ScGaAl2N4 (Pm), neutral N vacancy (next to 1 Al, 2 Ga and 1 Sc), 32-atom cell by r²SCAN+D3(BJ)-ATM -> cell spin magnetic moment 1 μ_B, maximum spin magnetic moment on a single atom 0.087 μ_B
Sn5SiGe6 (P31m, #157), neutral Ge vacancy (site 1 of 3), supercell size: 36 atoms by DFT (r2SCAN) (remark: doubtful) -> cell spin magnetic moment 0.314 μ_B, maximum spin magnetic moment on a single atom 0.117 μ_B
ordered Ba0.5Sr0.5TiO3 (R3m, #160), Bi on the Ti site (site 2 of 2), substitution level 1/8 by DFT-PBEsol (remark: doubtful) -> cell spin magnetic moment 0.407 μ_B, maximum spin magnetic moment on a single atom 0.052 μ_B
α-silicon nitride (P31c, #159), S on the N site (site 3 of 4), substitution level 1/16 by r²SCAN+rVV10 -> cell spin magnetic moment 1 μ_B, maximum spin magnetic moment on a single atom 0.186 μ_B
CrKP2S7 (C2, #5), As on the S site (site 4 of 4), x_As = 7.14% by DFT (r2SCAN) -> cell spin magnetic moment 5 μ_B, maximum spin magnetic moment on a single atom 2.709 μ_B
ordered Si1.5Ge1.5N4 (Pm, #6), Al on the Ge site (site 3 of 3), x_Al = 16.7% by PBE+D3(BJ) (remark: doubtful: the moment doesn't fit the electron count, so bands are partly filled on this k-mesh) -> cell spin magnetic moment 0.511 μ_B, maximum spin magnetic moment on a single atom 0.115 μ_B
YNbO4 (P2/c), Mo substituting for Nb, 1 in 4 by mBJ -> cell spin magnetic moment 1 μ_B, maximum spin magnetic moment on a single atom 0.810 μ_B
O3-type sodium chromium disulfide, Ni on the Cr site, substitution level 1/7 by DFT-PBEsol -> cell spin magnetic moment 17 μ_B, maximum spin magnetic moment on a single atom 2.647 μ_B
MgCr2S4 (Fd-3m), Pd substituting for Cr, 25% Pd by WC (remark: doubtful: the moment doesn't fit the electron count, so bands are partly filled on this k-mesh) -> cell spin magnetic moment 8.438 μ_B, maximum spin magnetic moment on a single atom 2.752 μ_B
MnMgO3 ilmenite, Sn on the Mg site, substitution level 1/8 by DFT-PBEsol -> cell spin magnetic moment 0.000 μ_B, maximum spin magnetic moment on a single atom 2.344 μ_B
HfSi5N8 (I-4, #82), neutral N vacancy (next to 3 Si), supercell size: 28 atoms by DFT-PBEsol -> cell spin magnetic moment 1 μ_B, maximum spin magnetic moment on a single atom 0.171 μ_B
Al2Zn3S6 (R3, #146), In on the Zn site, substitution level 1/9 by DFT-PBE (remark: doubtful: the moment doesn't fit the electron count, so bands are partly filled on this k-mesh) -> cell spin magnetic moment 0.875 μ_B, maximum spin magnetic moment on a single atom 0.284 μ_B
H2Al2SO3, neutral Al vacancy (4-fold site) in a sheet, supercell size: 32 atoms by vdW-DF-C09 -> cell spin magnetic moment 1 μ_B, maximum spin magnetic moment on a single atom 0.292 μ_B
In2Ga5As7 (P1), neutral In vacancy (site 2 of 2), 28-atom cell by DFT (r2SCAN) (remark: doubtful) -> cell spin magnetic moment 0.186 μ_B, maximum spin magnetic moment on a single atom 0.018 μ_B
Al2PAs (R3m), neutral Al vacancy (next to 1 As and 3 P), 28-atom cell by DFT-PBE (remark: doubtful: the moment doesn't fit the electron count, so bands are partly filled on this k-mesh) -> cell spin magnetic moment 2.788 μ_B, maximum spin magnetic moment on a single atom 0.234 μ_B
zinc-blende aluminium phosphide (F-43m, #216), Pb on the Al site, substitution level 1/16 by DFT (r2SCAN) (remark: doubtful) -> cell spin magnetic moment 0.972 μ_B
silicon dioxide (I4/mcm, #140), Sb on the Si site, substitution level 1/8 by PBE+D3(BJ) -> cell spin magnetic moment 1 μ_B, maximum spin magnetic moment on a single atom 0.254 μ_B
GeSi2N4 (I-42d, #122), B on the Si site, substitution level 1/8 by DFT-PBE -> cell spin magnetic moment 0.999 μ_B, maximum spin magnetic moment on a single atom 0.124 μ_B
wurtzite lithium bromide, neutral Br vacancy, supercell size: 36 atoms by r²SCAN+rVV10 -> cell spin magnetic moment 1 μ_B, maximum spin magnetic moment on a single atom 0.027 μ_B
VTiHf2O8 (P1, #1), neutral Hf vacancy (site 1 of 2), supercell size: 36 atoms by DFT (r2SCAN) -> cell spin magnetic moment 1 μ_B
Al6P2AsSb3 (Pmm2, #25), neutral antisite Al on the P sublattice (site 2 of 2), supercell size: 24 atoms by DFT-PBEsol (remark: doubtful: the moment doesn't fit the electron count, so bands are partly filled on this k-mesh) -> cell spin magnetic moment 0.502 μ_B, maximum spin magnetic moment on a single atom 0.072 μ_B
alumotantite (aluminium tantalate), neutral Ta vacancy, supercell size: 48 atoms by SCAN -> cell spin magnetic moment 5 μ_B, maximum spin magnetic moment on a single atom 0.997 μ_B
ordered Sc0.25In0.25Al0.5N (P3m1, #156), neutral Sc vacancy, supercell size: 32 atoms by DFT (r2SCAN) -> cell spin magnetic moment 3.001 μ_B
Ta2AgLiO6 (R3, #146), neutral Ta vacancy (site 2 of 2), supercell size: 40 atoms by PBE+rVV10L -> cell spin magnetic moment 1 μ_B, maximum spin magnetic moment on a single atom 0.324 μ_B
PdLi2O2 (Immm, #71), neutral Pd vacancy, supercell size: 45 atoms by DFT-PBE (remark: doubtful: the moment doesn't fit the electron count, so bands are partly filled on this k-mesh) -> cell spin magnetic moment 1.736 μ_B, maximum spin magnetic moment on a single atom 0.244 μ_B
Al3Ga2InN6 (P1, #1), neutral Ga vacancy (site 1 of 2), supercell size: 24 atoms by DFT (r2SCAN) -> cell spin magnetic moment 3 μ_B, maximum spin magnetic moment on a single atom 0.521 μ_B
Lu2Y2La2O9 (P3m1, #156), F on the O site (next to 3 La and 1 Lu), substitution level 1/27 by DFT-PBE -> cell spin magnetic moment 1 μ_B, maximum spin magnetic moment on a single atom 0.054 μ_B
ordered In0.5Al0.5P (P-4m2, #115), neutral In vacancy, supercell size: 32 atoms by mBJ (remark: doubtful) -> cell spin magnetic moment 1.074 μ_B
SnC (P63mc), V substituting for Sn (site 2 of 2), under +0.8% of biaxial strain in the (0001) plane, 25% V by DFT (r2SCAN) -> cell spin magnetic moment 1 μ_B, maximum spin magnetic moment on a single atom 0.929 μ_B
MgCdF4 (Cmmm), neutral F vacancy (4-fold site), under +1.5% of biaxial strain in the (010) plane ({110} on the underlying tetragonal axes), 24-atom cell by DFT-PBEsol (remark: doubtful: the moment doesn't fit the electron count, so bands are partly filled on this k-mesh) -> cell spin magnetic moment 0.531 μ_B, maximum spin magnetic moment on a single atom 0.088 μ_B
Ga2S2Te (I41md), As substituting for Te, 25% As by DFT-PBE -> cell spin magnetic moment 1 μ_B, maximum spin magnetic moment on a single atom 0.355 μ_B
PX-phase lead titanium oxide, Bi on the Pb site, substitution level 1/8 by DFT-PBEsol (remark: doubtful) -> cell spin magnetic moment 0.333 μ_B, maximum spin magnetic moment on a single atom 0.057 μ_B